DFT results

MACE-MPA-0 (machine-learned potential) gives MnInSn (space group I4mm, tetragonal) (remark: doubtful: the cell is unstable against strain in DFT) a stiffness matrix element C11 of 65.95 GPa, a stiffness matrix element C12 of 36.81 GPa, a stiffness matrix element C13 of 41.60 GPa, a stiffness matrix element C33 of 59.68 GPa and a stiffness matrix element C44 of -29.61 GPa. HSE gives Co4S3OCl4 (space group P3m1, trigonal) (on the lattice of Ir4S3OCl4) a net magnetization of 0.00 μB per atom. SevenNet-0 (machine-learned potential) predicts that NaMoIn2F6 (space group Fm-3m, cubic) has an average volume per atom of 17.0 Å³/atom. SCAN+rVV10 predicts that beta-HfNBr (space group R-3m) has a calculated minimum direct band gap of 2.688 eV. HSE predicts that NaInRuH6 (space group P312, trigonal) has a heat of formation of -0.17 eV atom⁻¹. r²SCANh gives Li2NbBiO6 (space group R-3, rhombohedral) an average volume per atom of 11.0 Å³/atom. GGA-PBEsol gives Cd5ZnSTe5 (space group P3m1, trigonal) a wavenumber of the lowest-lying optical phonon at the Brillouin zone centre (negative if imaginary) of 18.92 cm^-1, a lattice thermal conductivity (κxx + κyy + κzz)/3 at 300 K of 3.043 W m-1 K-1, a phonon thermal conductivity κph in the plane normal to c at 300 K of 3.261 W m-1 K-1 and an orientation-averaged phonon thermal conductivity at 300 K for isotopically pure material of 3.079 W m-1 K-1. N12 gives SrGa3Al4 (space group P4/mmm, tetragonal) an electronic density of states near the Fermi level (within about 0.2 eV) of 0.238 states/eV per atom.